DFT results

Ba₄PI₄Br (C2/m, No. 12), biaxial ε_∥ = -0.8%, (100) plane by r²SCAN => lattice constant a 21.48 Å, lattice constant b 4.805 Å, lattice constant c 9.200 Å, density 4.224 g/cm³, mean distance to the nearest neighbour 3.340 Å, shortest distance from I to its first shell of neighbours 3.399 Å
Cd₂MgHg₂ZnS₆ (Cm, No. 8), biaxial ε_∥ = -3%, (001) plane by r²SCAN => lattice constant a 14.68 Å, lattice constant b 3.956 Å, lattice constant c 10.02 Å, density 5.362 g/cm³, mean distance to the nearest neighbour 2.437 Å, shortest distance from Hg to its first shell of neighbours 2.512 Å
MgCd3Te3S (Cm) by r²SCAN => lattice constant a 8.996 Å, lattice constant b 8.990 Å, lattice constant c 7.762 Å, density 5.035 g/cm³, mean distance to the nearest neighbour 2.633 Å, β of the conventional cell 125.3 °
TiIrCu (Cmcm, No. 63) by PBEsol => lattice constant a 2.973 Å, lattice constant b 13.12 Å, lattice constant c 4.225 Å, density 12.24 g/cm³, mean distance to the nearest neighbour 2.597 Å, shortest distance from Cu to its first shell of neighbours 2.595 Å
InGa2P3 (Cmc21), -2.4% biaxial strain in the (100) plane by r²SCAN => lattice constant a 4.003 Å, lattice constant b 20.07 Å, lattice constant c 6.352 Å, density 4.519 g/cm³, mean distance to the nearest neighbour 2.357 Å, shortest distance from P to its first shell of neighbours 2.320 Å
anti-NiAs-type niobium mononitride, uniaxially strained by -0.8% along [0001] by r²SCAN => lattice constant a 2.974 Å, lattice constant c 5.539 Å, density 8.370 g/cm³, mean distance to the nearest neighbour 2.206 Å, shortest distance from N to its first shell of neighbours 2.206 Å, longest distance from N to its first shell of neighbours 2.206 Å [measured: unstrained NbN (B8_1, P63/mmc): a = 2.967, c = 5.538 Å; unstrained NbN (cubic, Fm-3m): density 8.47 g/cm³ (298 K)]
Cs₂Na₂ZrS₃Se (P1, No. 1) by r²SCAN => lattice constant a 6.832 Å, lattice constant b 6.946 Å, lattice constant c 7.743 Å, density 2.824 g/cm³, mean distance to the nearest neighbour 2.749 Å
SrAuIn (P1̄, No. 2) by PBEsol => lattice constant a 4.672 Å, lattice constant b 5.918 Å, lattice constant c 6.608 Å, density 8.512 g/cm³, mean distance to the nearest neighbour 2.939 Å, mean distance from In to its 10 nearest neighbours 3.285 Å
BeZnSeTe (P3m1) by r²SCAN => lattice constant a 3.994 Å, lattice constant c 6.572 Å, density 5.138 g/cm³, mean distance to the nearest neighbour 2.347 Å, shortest distance from Te to its first shell of neighbours 2.456 Å, longest distance from Te to its first shell of neighbours 2.631 Å
fcc calcium (Fm3̄m, No. 225), uniaxially strained by +3% along [111] by r²SCAN => lattice constant a 5.610 Å, density 1.509 g/cm³, mean distance to the nearest neighbour 3.922 Å, shortest distance from Ca to its first shell of neighbours 3.922 Å, longest distance from Ca to its first shell of neighbours 4.011 Å, mean transverse strain -0.366 % [measured: unstrained Ca (fc cubic, Fm-3m): density 1.55 g/cm³ (293 K); unstrained Ca (fcc, Fm-3m): a = 5.57 Å (298 K)]
Ta₅Ru (C2/m, No. 12), uniaxially strained by +1.5% along [010] by r²SCAN => lattice constant a 10.26 Å, lattice constant b 3.292 Å, lattice constant c 6.468 Å, density 16.17 g/cm³, mean distance to the nearest neighbour 2.785 Å, shortest distance from Ta to its first shell of neighbours 2.779 Å
ordered RuGe₀.₅Si₀.₅ (Fm3̄m, No. 225) by r²SCAN => lattice constant a 5.930 Å, density 9.646 g/cm³, mean distance to the nearest neighbour 2.568 Å
chalcopyrite copper indium telluride by r²SCAN => lattice constant a 6.233 Å, lattice constant c 12.49 Å, density 5.936 g/cm³, mean distance to the nearest neighbour 2.646 Å [measured: a = 6.179, c = 12.365 Å (chalcopyrite, 298 K), density 6.02 g/cm³ (298 K)]
Sr₃Ga₄ (Immm, No. 71) by r²SCAN => lattice constant a 4.328 Å, lattice constant b 4.786 Å, lattice constant c 19.48 Å, density 4.459 g/cm³, mean distance to the nearest neighbour 2.886 Å
CsRbLi₄AsP (Pmm2, No. 25) by HSE06 => lattice constant a 4.407 Å, lattice constant b 6.928 Å, lattice constant c 6.576 Å, density 2.911 g/cm³, mean distance to the nearest neighbour 2.756 Å
TiNbMoAl (P4mm, No. 99) by r²SCAN => lattice constant a 3.269 Å, lattice constant c 6.140 Å, density 6.674 g/cm³, mean distance to the nearest neighbour 2.748 Å [measured: TiNbMoAl (bcc, Im-3m): density 6.5 g/cm³]
YScIn₂N₄ (P4mm, No. 99), uniaxially strained by -3% along [001] by r²SCAN => lattice constant a 3.374 Å, lattice constant c 9.001 Å, density 6.799 g/cm³, mean distance to the nearest neighbour 2.208 Å, shortest distance from N to its first shell of neighbours 2.166 Å, longest distance from N to its first shell of neighbours 2.387 Å
Cu₂InAlOSe₃ (P1, No. 1) by r²SCAN => lattice constant a 5.431 Å, lattice constant b 5.435 Å, lattice constant c 6.577 Å, density 5.463 g/cm³, mean distance to the nearest neighbour 2.150 Å
InGa₃AsSb₃ (R3m, No. 160), biaxial ε_∥ = -1.5%, (0001) plane by r²SCAN => lattice constant a 4.268 Å, lattice constant c 42.93 Å, density 5.621 g/cm³, mean distance to the nearest neighbour 2.593 Å, shortest distance from As to its first shell of neighbours 2.459 Å, longest distance from As to its first shell of neighbours 2.569 Å
ordered GaP₀.₇₅As₀.₂₅ (P3m1, No. 156), biaxial ε_∥ = +1%, (112̄0) plane by r²SCAN => lattice constant a 3.904 Å, lattice constant c 12.93 Å, density 4.380 g/cm³, mean distance to the nearest neighbour 2.385 Å, shortest distance from P to its first shell of neighbours 2.378 Å, longest distance from P to its first shell of neighbours 2.391 Å
BaSb₂B₂O₇ (R32, No. 155) by PBEsol => lattice constant a 5.064 Å, lattice constant c 22.13 Å, density 5.213 g/cm³, mean distance to the nearest neighbour 1.666 Å
Pb5Se3Te2 (Immm), at 4 GPa by r²SCAN => lattice constant a 4.364 Å, lattice constant b 6.185 Å, lattice constant c 21.80 Å, density 8.627 g/cm³, mean distance to the nearest neighbour 3.045 Å, shortest distance from Se to its first shell of neighbours 3.007 Å
LiAgC₂ (P6̄m2, No. 187) by HSE06 => lattice constant a 3.831 Å, lattice constant c 5.331 Å, density 3.402 g/cm³, mean distance to the nearest neighbour 1.704 Å, mean distance from Li to its 6 nearest neighbours 2.297 Å
YVOSe₂ (C2/m, No. 12), at a pressure of 2.5 GPa by r²SCAN => lattice constant a 11.51 Å, lattice constant b 3.661 Å, lattice constant c 8.329 Å, density 5.943 g/cm³, mean distance to the nearest neighbour 2.317 Å, shortest distance from V to its first shell of neighbours 1.993 Å